With ωB97X-D3(BJ), we obtain for gaseous BMe2(iPr)⁺ (doublet, cation of: isopropyldimethylborane) a shortest distance from the central boron atom to a ligand carbon atom of 1.527 Å, a longest B–C distance from the central atom to a ligand of 1.892 Å, a min ∠C-B-C of 108 deg and a ∠(C–B–C)_max of 138 deg.